First-principles data

* monoclinic potassium lanthanum titanium oxide (KLaTiO4) in P21/m: r2SCAN meta-GGA net magnetization 0.0 μB per atom